- TiN (100), bare, RuO4 adsorbed on a full inhibitor layer of ethanol (bound by EtOH → C2H5O* + ½ H2; 6.7 per nm²), less one molecule per cell,, surface cell area 1.78 nm²: optB88-vdW//r2SCAN+rVV10 (remark: not checked against measurements) molecular adsorption energy (negative if bound) -5.69 eV
- bare Cu(111), tricarbonyl(2,3-dimethylbutadiene)ruthenium adsorbed on a full inhibitor layer of acetylacetone (enol) (bound by Hacac → C5H7O2* + ½ H2; 2.7 per nm²), 1.48 nm² cell: rev-vdW-DF2//r2SCAN+rVV10 (remark: not checked against measurements; the inhibitors move aside, over an unknown barrier) molecular adsorption energy (negative if bound) -0.45 eV
- amorphous Si3N4 with 4.3 NH2 and 4.3 NH per nm², (2,4-dimethylpentadienyl)(ethylcyclopentadienyl)ruthenium adsorbed on a full inhibitor layer of butanal (bound by butanal → C4H8O*; 0.9 per nm²), 1.16 nm² cell: rev-vdW-DF2//r2SCAN+rVV10 (remark: not checked against measurements; crowded by its periodic images; one patch of a glass that a learned potential made; the slab has a lower form) molecular adsorption energy (negative if bound) -0.93 eV
- clean W(110), HfCl4 adsorbed on a full inhibitor layer of iodoethane (bound by EtI → C2H4* + I* + ½ H2; 2.7 per nm²), less one molecule per cell,, surface cell area 1.48 nm²: optB88-vdW//r2SCAN+rVV10 (remark: not checked against measurements; the inhibitors move aside, over an unknown barrier; the reference layer relaxed to a lower form) molecular adsorption energy (negative if bound) -1.61 eV
- methyl-functionalized amorphous SiO2 (model of SiOCH) with 2.8 Si-CH3/nm² and 1.4 OH/nm², isopropanol adsorbed, surface cell area 1.45 nm²: rev-vdW-DF2//r2SCAN+rVV10 (remark: not checked against measurements; one patch of a glass that a learned potential made; the slab may have a lower form) molecular adsorption energy (negative if bound) -0.79 eV
- clean Ru(0001), TaCl5 adsorbed, surface cell area 1.01 nm²: RPBE//r2SCAN+rVV10 (remark: not checked against measurements) molecular adsorption energy (negative if bound) -1.25 eV
- amorphous Al2O3 film surface with an areal OH density of 7.2/nm², tricarbonyl(trimethylenemethane)ruthenium adsorbed on a full inhibitor layer of butylphosphonic acid (bound by BuPO3H2 + OH* → PC4H10O3* + H2O; 5.4 per nm²), surface cell area 1.11 nm²: ωB97M-V//r2SCAN+rVV10 (remark: not checked against measurements; one patch of a glass that a learned potential made; the reference layer relaxed to a lower form; the slab has a lower form) molecular adsorption energy (negative if bound) -0.62 eV
- clean Mo(110), MoCl5 adsorbed on a full inhibitor layer of p-toluidine (bound by toluidine → C7H8N* + ½ H2; 2.0 per nm²), less one molecule per cell,, surface cell area 1.54 nm²: rev-vdW-DF2//r2SCAN+rVV10 (remark: not checked against measurements) molecular adsorption energy (negative if bound) -5.12 eV